crystal, system, functional, remark, 0 K thermochemical limit for the reaction [eV]
gas-phase dissociative electron attachment e⁻ + nPrCOOH → CH2C(O)OH + C2H5⁻, parent molecule: butyric acid, B2GP-PLYP-D3(BJ)//ωB97X-D3(BJ), not checked against measurements, 3.86